First-principles data

Cd2Pb3 [I4/mmm, No. 139] by isotropic Eliashberg theory in PBEsol → superconducting temperature by isotropic Eliashberg theory 4.6 K
ZrBeGe [P63/mmc, No. 194] by isotropic Eliashberg theory in PBEsol → superconducting temperature by isotropic Eliashberg theory 0.0 K
CuTiS2 [R3m, No. 160] by isotropic Eliashberg theory in PBEsol → superconducting temperature by isotropic Eliashberg theory 3.1 K
MgPd3H [Pm-3m, No. 221] by isotropic Eliashberg theory in PBEsol → superconducting temperature by isotropic Eliashberg theory 2.7 K
LiSnSe2 [I41/amd, No. 141] by isotropic Eliashberg theory in r2SCAN → superconducting temperature by isotropic Eliashberg theory 3.4 K
YIn3Te4 [Pm-3m, No. 221] by isotropic Eliashberg theory in PBEsol → superconducting temperature by isotropic Eliashberg theory 1.0 K
Sc2CuAl3 [R-3m, No. 166] by isotropic Eliashberg theory in PBEsol → superconducting temperature by isotropic Eliashberg theory 0.0 K
Os2TiAl [Fm-3m, No. 225] by isotropic Eliashberg theory in PBEsol → superconducting temperature by isotropic Eliashberg theory 0.0 K
CaRh3B2 [P6/mmm, No. 191] by isotropic Eliashberg theory in PBEsol → superconducting temperature by isotropic Eliashberg theory 0.0 K
CaAcRuIr3 [R3m, No. 160] by isotropic Eliashberg theory in PBEsol → superconducting temperature by isotropic Eliashberg theory 9.8 K
LiIn [Pm-3m, No. 221] by isotropic Eliashberg theory in PBEsol → superconducting temperature by isotropic Eliashberg theory 1.8 K
CaAuCd2 [Cmcm, No. 63] by isotropic Eliashberg theory in PBEsol → superconducting temperature by isotropic Eliashberg theory 0.0 K
ThRh2Ge2 [P4/nmm, No. 129] by isotropic Eliashberg theory in r2SCAN → superconducting temperature by isotropic Eliashberg theory 3.4 K
ZrTiN [Imma] by isotropic Eliashberg theory in PBEsol → superconducting temperature by isotropic Eliashberg theory 0.0 K
Mg3AgAl3Si2 [P-62m] by isotropic Eliashberg theory in PBEsol → superconducting temperature by isotropic Eliashberg theory 0.3 K
CaHf2TaHg2 [P4/mmm] by isotropic Eliashberg theory in PBEsol → superconducting temperature by isotropic Eliashberg theory 2.2 K